Calculated properties

When Nb3TeI6Br (space group P3m1) is calculated with rev-vdW-DF2, the work function difference ΔΦ between the two faces of a free-standing layer is 0.49 eV and the electron affinity (E$_{vac}$ − E$_{CBM}$) of a single layer in vacuum is 4.59 eV.